Calculated properties

Formula, Space group, Case, Theory, Result
HfWSi, Pnma, "Co substituting for Si, 1 in 8", DFT (r2SCAN), substitution energy E_sub 2.05 eV
CdZn6O7, C2, "neutral O vacancy (site 3 of 4), 28-atom cell, from the pure elements", DFT (PBEsol), formation enthalpy 3.82 eV